First-principles data

At the r²SCAN level, Sr2ZrTiO6 in P2_1/c shows a net magnetization of 0.0 μB/atom.

According to GGA-PBEsol, Li2HgGeO4 in I-42m has a net magnetization of 0.0 μB/atom.

According to HSE, TlAgTe in Pnma has a computed minimum direct energy gap of 1.22 eV and a computed E_g (with SOC) of 0.81 eV.

At the r²SCAN level, Na2OsO4 in Cmmm shows a computed minimum direct energy gap of 0.53 eV.

According to r²SCAN, Th5Ge3 in P6_3/mcm has a mass per unit volume of 10.29 g cm⁻³, an E_compound − E_competing phases of 58 meV per atom, an E_coh per atom of 5.82 eV/atom and a N(E_F) of 0.56 per eV per atom.

According to r²SCAN, Ti2W5Co in P4/mmm (remark: the magnetic order is undecided) has a maximum atomic magnetic moment μ_max of 1.32 μB, a volume magnetization μ_0M of 0.00 T, a modulus of the electron spin polarization P(E_F) of 0.0 % and a FM stabilisation energy against the most favourable competing order of -1 meV per magnetic atom.

At the HSE level, LuTiNbO6 in R3 shows a net magnetization of 0.0 μB/atom.

At the r²SCAN level, CuAu2Zn in Fm-3m shows a flat-surface absorptance averaged over the solar spectrum of 15 %, a −Re(ε)/Im(ε) at a wavelength of 633 nm of 8.71, a reflectivity at 633 nm of 95 %, a daylight transmittance at a film thickness of 10 nm of 58 %, a difference in reflectivity between polarization directions at a wavelength of 633 nm of 0 points and an intermediate-to-maximum principal plasma frequency ratio of 1.